First-principles data

Crystal, Space group, System, Functional, Remark, Result, measured
In3AlO6, P-6m2, "neutral Al-on-In antisite (5-fold site), 30-atom cell", DFT-HSE06, -, computed maximum bandgap in the neighbourhood of the Fermi energy 2.882 eV; computed energy gap between occupied and unoccupied states 2.882 eV, -
tetragonal perovskite strontium hafnate, -, "point defect C_O (6-fold site), 1 in 18", HSE12, doubtful, computed maximum bandgap in the neighbourhood of the Fermi energy 2.290 eV, "undoped SrHfO3 (cubic perovskite, Pm-3m): band gap = 6.1 eV"
KSrBr3, Cmcm, -, DFT-PBEsol, -, computed maximum bandgap in the neighbourhood of the Fermi energy 4.301 eV; computed energy gap between occupied and unoccupied states 4.301 eV, -
cubic NaBaZrNbO6, F-43m, "point defect O_i[0], 30-atom cell", DFT-r2SCAN, -, computed maximum bandgap in the neighbourhood of the Fermi energy 1.252 eV; computed energy gap between occupied and unoccupied states 1.252 eV, -